Computed values

Compound; System; Functional; Remark; Quadrupole coupling C_Q of ⁷¹Ga [MHz]; Field-gradient asymmetry η
low-density non-crystalline InGaZnO₄ (mass density 4.75 g/cm³); "Ga atom (bonded to 4 O; 3.62 Å from the defect) at an O vacancy (charge +2; the missing O was bonded to 1 In, 1 Ga and 2 Zn; nearest metals Zn at 2.0 Å, Ga at 2.1 Å, Zn at 2.1 Å, In at 2.9 Å and Zn at 3.1 Å)"; r2SCAN; "such values missed their lab check; a learned potential made the glass"; -31.9; 0.54